Calculated properties

Task: estimate the r²SCAN+rVV10//rev-vdW-DF2 result for SiHI2 adsorbed on Co/Si-terminated CoSi(100) precovered with 1.9 (Cp) per nm² (1.56 nm² cell) (remark: the same calculation in rev-vdW-DF2 missed its lab check on clean surfaces; the slab's lower magnetic state isn't used).
Answer: formation energy E_f with respect to gaseous HI, SiH₄ and H₂ -3.91 eV

Task: estimate the r²SCAN result for near-interface O interstitial in the o-Hf₀.₅Zr₀.₅O₂(100)/a-SiO₂ stack (5.6 Å into the orthorhombic Hf0.5Zr0.5O2 from interface 2, bonded to 2 Hf + 1 O at charge 0, bonded to 2 Hf + 1 Zr at charge -2, Fermi level at the VBM of orthorhombic Hf0.5Zr0.5O2, against O2 molecules) (remark: one site in one model; not checked against measurements).
Answer: formation energy of the defect with charge q = 0 1.40 eV, formation energy of the defect with charge q = -1 3.27 eV and formation energy of the defect with charge q = -2 4.39 eV

Q: What does HSE give for substitutional Si on the C site near the SiO₂/4H-SiC(11̄00) interface (1.0 Å into the 4H-SiC from interface 2, at a site bonded to 4 Si, Fermi level at the VBM of 4H-SiC, against Si and graphite) (remark: one site in one model; its rebonding leaves an atom further out short of a bond; not checked against measurements)?
A: The formation energy of the defect with charge q = +2 is 3.45 eV.

Task: estimate the optB88-vdW//rev-vdW-DF2 result for Si-terminated tetragonal WSi₂(112) with 14.5 O per nm² preadsorbed plus a further adsorbed O atom (in-plane cell area 1.24 nm²) (remark: the same calculation in rev-vdW-DF2 missed its lab check on clean surfaces; the surface itself rearranges; the layer rearranges into a higher form than its reference, and a lower one may exist; the layer has a lower arrangement that the search missed; may include a further rebuilding of the surface).
Answer: formation energy w.r.t. H₂O(g) + H₂(g) -1.55 eV and change in E_ads with respect to the pristine surface (positive = less strongly bound) -0.48 eV

Q: What does r²SCAN+rVV10//rev-vdW-DF2 give for adsorbed BOC(CH₃)(CHC(CH₃)(O)) on Mo(111) (remark: the same calculation in rev-vdW-DF2 missed its lab check)?
A: The formation energy w.r.t. BH₃(g) + H₂O(g) + CH₄(g) + H₂(g) is 1.54 eV.

Q: What does r²SCAN+rVV10//rev-vdW-DF2 give for atomic C adsorbate on the Ni₂Al₃(101̄1) surface with Al termination (remark: the same calculation in rev-vdW-DF2 missed its lab check)?
A: The formation energy w.r.t. CH₄(g) + H₂(g) is 1.06 eV.

Task: estimate the optB88-vdW//rev-vdW-DF2 result for HfH(cyclo[CCHCHCHCH])Cp adsorbed on Hf/N-terminated HfN(100) (remark: the same calculation in rev-vdW-DF2 missed its lab check).
Answer: formation energy, ΔE_form, using solid Hf, CH₄ gas and H₂ gas as references 7.37 eV

Q: What does rev-vdW-DF2 give for the Br-covered (8.6 atoms/nm²), Al/Sc-terminated Al₃Sc(111) surface with one H adatom added (in-plane cell area 1.16 nm²) (remark: this method missed its lab check on clean surfaces)?
A: The formation energy E_f with respect to gaseous H₂ is -0.26 eV and the change in E_ads with respect to the pristine surface (positive = less strongly bound) is 0.17 eV.

Task: estimate the RPBE//rev-vdW-DF2 result for OH on the Ni-terminated (100) surface of δ-Ni₂Si (axes b < a < c) bearing 13.4 Si atoms per nm² (in-plane cell area 1.05 nm²) (remark: the same calculation in rev-vdW-DF2 missed its lab check on clean surfaces; the surface itself rearranges).
Answer: formation energy w.r.t. H₂O(g) + H₂(g) -1.24 eV and change in E_ads with respect to the pristine surface (positive = less strongly bound) -0.98 eV

Q: What does r²SCAN give for interstitial O near the interface of Al2O3 on cation-terminated In0.5Ga0.5As(001) (3.0 Å into the In0.5Ga0.5As from interface 2, the lower cation-terminated (001) face of In0.5Ga0.5As against Al2O3, bonded to 1 As + 1 Ga at charge 0, bonded to 2 Al + 1 Ga at charge -2, Fermi level at the VBM of In0.5Ga0.5As, against O2 molecules) (remark: one site in one model; not checked against measurements)?
A: The formation energy of the defect with charge q = 0 is -1.49 eV.

Q: What does HISS give for H_i near the interfaces of the Hf₀.₅Zr₀.₅O₂/SiO₂/Si(001) stack (0.7 Å into the amorphous SiO2 from interface 1, the upper (001) face of Si against SiO2, bonded to 2 Si at charge +1, bonded to 1 Si at charge -1, Fermi level at the VBM of Si, against H2 molecules) (remark: one site in one model; not converged with the cell's size; its depth differs with its charge; not checked against measurements)?
A: The formation energy of the defect with charge q = -1 is 2.28 eV.

Q: What does DD-PBE0 give for nitrogen substituting for oxygen in amorphous gallium zinc oxide with Ga:Zn = 1:1 (on a threefold O site with Ga (1.85, 1.89 Å) and Zn (1.97 Å) neighbors in the defect-free host, Fermi energy at the conduction band edge, with respect to ½N₂ and ½O₂) (remark: a learned potential made the glass; not checked against measurements, and a related check on crystals missed; a single hole may be bound too weakly; one site in one model)?
A: The formation energy at charge 0 is 4.67 eV.

Task: estimate the r²SCAN result for an interstitial C atom near the interface of a Si₄O₅N₂ layer on Si(001) (0.7 Å into the Si from interface 2, bonded to 1 H + 3 Si at charge +2, bonded to 3 Si at charge -2, Fermi level at the VBM of Si, against graphite) (remark: one site in one model; includes a wider rearrangement of the stack; its rebonding leaves an atom further out short of a bond; not checked against measurements).
Answer: formation energy of the defect with charge q = -1 3.01 eV

Q: What does r²SCAN give for interstitial O near the interface of Al2O3 on 4H-SiC(0001) (0.4 Å into the amorphous Al2O3 from interface 2, the C face, (000-1), of 4H-SiC against Al2O3, bonded to 1 Al + 1 C at charge +1, bonded to 1 Al + 1 C at charge 0, Fermi level at the VBM of 4H-SiC, against O2 molecules) (remark: one site in one model; not checked against measurements)?
A: The formation energy of the defect with charge q = 0 is -1.41 eV.

Q: What does HSE give for interstitial O near the interface of HfO2/SiO2 on Si(001) (0.6 Å into the Si from interface 1, the upper (001) face of Si against SiO2, bonded to 2 Si at charge 0, Fermi level at the VBM of Si, against O2 molecules) (remark: one site in one model; the defect moves or rebonds away from this site; not converged with the cell's size; not checked against measurements)?
A: The formation energy of the defect with charge q = 0 is -4.43 eV.

Q: What does RPBE//rev-vdW-DF2 give for CH₃CCCHCCHCH* on Co/Si-terminated CoSi₂(110) (remark: the same calculation in rev-vdW-DF2 missed its lab check)?
A: The formation energy w.r.t. CH₄(g) + H₂(g) is 9.16 eV.

Q: What does r²SCAN+rVV10//rev-vdW-DF2 give for Al(N(CH3)2)3F adsorbed on Al/Ru-terminated RuAl(110) (remark: the same calculation in rev-vdW-DF2 missed its lab check; the slab's lower magnetic state isn't used)?
A: The formation energy referenced to solid Al and gas-phase CH₄, NH₃, HF and H₂ is 1.05 eV.

Task: estimate the r²SCAN result for Al-site In near the a-Al₂O₃/a-In₃GaZn₂O₈ interface (2.0 Å into the amorphous Al2O3 from interface 2, at a site bonded to 4 O, Fermi level at the VBM of amorphous In3GaZn2O8, against tetragonal In and fcc Al) (remark: one site in one model; not checked against measurements).
Answer: formation energy of the defect with charge q = 0 4.53 eV

Task: estimate the RPBE//rev-vdW-DF2 result for COOH on Rh(211) with 1.7 hfac nm⁻² preadsorbed (1.78 nm² cell, hfac: hexafluoroacetylacetonate) (remark: the same calculation in rev-vdW-DF2 missed its lab check on clean surfaces; the layer has a lower arrangement that the search missed; the search may have missed a lower arrangement of the layer).
Answer: formation energy E_f with respect to gaseous H₂O, CH₄ and H₂ 1.61 eV

Task: estimate the r²SCAN result for oxygen vacancy (V_O) close to the interface between amorphous La₂O₃ and amorphous HfO₂ (interface 2, depth 2.2 Å into a-HfO₂, first shell of 4 Hf, Fermi energy at the a-La₂O₃ VBM, molecular O₂ as reference) (remark: one site in one model; not checked against measurements).
Answer: formation energy of the defect with charge q = +1 3.94 eV, formation energy of the defect with charge q = 0 6.53 eV, formation energy of the defect with charge q = -1 9.85 eV and formation energy of the defect with charge q = -2 13.22 eV

Q: What does RPBE//rev-vdW-DF2 give for SiH₃SiHSiH₃ on the Ni/Si-terminated (111) surface of NiSi at an initial CO coverage of 8.6 nm⁻² (in-plane cell area 1.16 nm²) (remark: the same calculation in rev-vdW-DF2 missed its lab check on clean surfaces; the layer rearranges into a higher form than its reference, and a lower one may exist)?
A: The formation energy w.r.t. SiH₄(g) + H₂(g) is 1.76 eV and the change in E_ads with respect to the pristine surface (positive = less strongly bound) is 2.06 eV.

Task: estimate the optB88-vdW//rev-vdW-DF2 result for Ti(cyclo[CCHCHCHCH])Cl3 adsorbed on Si/Ti-terminated C54-TiSi2(131) (axes a < b < c) (remark: the same calculation in rev-vdW-DF2 missed its lab check; an adsorbate's ring lies on the surface, and has nearly left its metal; close to its periodic image, so may depend on the cell's size; some starts fell apart, so it may be short-lived).
Answer: formation energy ΔEf with respect to solid titanium and gaseous CH₄, HCl and H₂ -1.68 eV

Task: estimate the r²SCAN+rVV10//rev-vdW-DF2 result for surface-bound Ir(c-C(CH₂CH₂)CHCHCHCH) on Ir (100) (remark: the same calculation in rev-vdW-DF2 missed its lab check; an adsorbate's ring lies on the surface, and has nearly left its metal).
Answer: formation energy, ΔE_form, using solid Ir, CH₄ gas and H₂ gas as references 5.44 eV

Task: estimate the r²SCAN result for fluorine substituting for oxygen in amorphous indium gallium oxide with In:Ga = 1:2 (O site, d(Ga–O) = 1.87, 1.88, 2.04 Å in the defect-free cell, EF = E_CBM, chemical potentials from ½F₂ and ½O₂) (remark: a learned potential made the glass; not checked against measurements; one site in one model; includes a lasting rearrangement of the glass).
Answer: formation energy at charge +1 -0.43 eV

Q: What does r²SCAN+rVV10//rev-vdW-DF2 give for SiFI₂ on a tetragonal MoSi₂(110) surface terminated by both Mo and Si atoms (remark: the same calculation in rev-vdW-DF2 missed its lab check)?
A: The formation energy w.r.t. HF(g) + SiH₄(g) + HI(g) + H₂(g) is -5.24 eV.

Task: estimate the RPBE//rev-vdW-DF2 result for Si-terminated TiSi(210) (lattice constants b < c < a) with adsorbed CH₃CH₂CH₂CH₂ (remark: the same calculation in rev-vdW-DF2 missed its lab check).
Answer: formation energy w.r.t. CH₄(g) + H₂(g) 3.44 eV

Task: estimate the r²SCAN+rVV10//rev-vdW-DF2 result for C2 adsorbed on Al/Co-terminated CoAl(110) precovered with 3.3 I per nm² (0.91 nm² cell) (remark: the same calculation in rev-vdW-DF2 missed its lab check on clean surfaces; the slab's lower magnetic state isn't used).
Answer: formation energy w.r.t. CH₄(g) + H₂(g) 3.56 eV

Q: What does r²SCAN give for Hf on Si's site near the interface of pseudomorphic Si0.75Ge0.25 on Si(001) (2.1 Å into the Si0.75Ge0.25 from interface 1, at a site bonded to 4 Si, Fermi level at the VBM of Si0.75Ge0.25, against hcp Hf and Si) (remark: one site in one model; includes a wider rearrangement of the stack; not checked against measurements)?
A: The formation energy of the defect with charge q = +2 is 3.20 eV.

Q: What does rev-vdW-DF2 give for CH3CH2O adsorbed on Ru(0001) precovered with 1.9 chd per nm² (1.59 nm² cell, chd: 1,3-cyclohexadiene) (remark: this method missed its lab check on clean surfaces)?
A: The formation energy E_f with respect to gaseous CH₄, H₂O and H₂ is 0.89 eV.

Task: estimate the DD-PBE0 result for oxygen interstitial (O_i) in low-density amorphous InGaZnO₄, density 5.53 g/cc (site whose q = 0 optimized structure is a peroxide, cation distances 1.96 Å (Zn) and 2.13 Å (In) for one O, 2.18, 2.24 and 2.33 Å (all In) for the other, n-type limit with EF at the CBM, ½O₂ reservoir) (remark: a learned potential made the glass; not checked against measurements, and a related check on crystals missed; one site in one model; includes a lasting rearrangement of the glass).
Answer: formation energy at charge -2 -2.25 eV

Q: What does r²SCAN give for interstitial O near the interface of amorphous Al2O3 on amorphous InGaZnO4 (4.4 Å into the amorphous InGaZnO4 from interface 1, bonded to 2 O at charge +2, bonded to 2 Ga + 1 Zn at charge -2, Fermi level at the VBM of amorphous InGaZnO4, against O2 molecules) (remark: one site in one model; includes a wider rearrangement of the stack; its depth differs with its charge; not checked against measurements)?
A: The formation energy of the defect with charge q = +2 is 0.48 eV.

Task: estimate the RPBE//rev-vdW-DF2 result for cyclo-CH(SiH₂)CHCHCHCH adsorbed on the Si/Ti-terminated Ti₅Si₃(0001) surface (remark: the same calculation in rev-vdW-DF2 missed its lab check; the program warned about an electronic state; some starts fell apart, so it may be short-lived).
Answer: formation energy E_f with respect to gaseous SiH₄, CH₄ and H₂ 5.27 eV